Formula  Case  Method  Result
fluorinated anatase TiO2(101), with 5.2 terminal F and 5.2 bridging F per nm²  recoil ejection of O from the surface, outward normal impulse on the oxygen atom, bound to the surface via 3 titanium neighbors and recessed 1.99 Å from the highest atom, recoil energy 11.64 eV, one trajectory in a 1.16 nm² cell at 0 K  r2SCAN molecular dynamics  instantaneous restoring force experienced by O at time 61.01 fs 0.85 eV/Å; instantaneous restoring force experienced by O at time 88.01 fs 0.21 eV/Å
bixbyite-structure In2O3(111) carrying 3.4 bridging F per square nanometre after fluorination  recoil ejection of O from the surface, outward normal impulse on the oxygen atom, bound to the surface via 4 indium neighbors and recessed 1.83 Å from the highest atom, recoil energy 8.18 eV, one trajectory in a 1.78 nm² cell at 0 K  r2SCAN molecular dynamics  instantaneous restoring force experienced by O at time 5.48 fs 1.53 eV/Å; instantaneous restoring force experienced by O at time 11.25 fs 3.08 eV/Å; instantaneous restoring force experienced by O at time 16.58 fs 4.08 eV/Å; instantaneous restoring force experienced by O at time 24.33 fs 3.61 eV/Å; instantaneous restoring force experienced by O at time 34.35 fs 1.47 eV/Å; instantaneous restoring force experienced by O at time 46.35 fs 0.99 eV/Å